Computed values

[SCAN] ScGeSbTe4 in P2, #3 (remark: doubtful: it includes the strain energy of another functional's geometry): energy relative to the F222 ordering = 10.89 meV per atom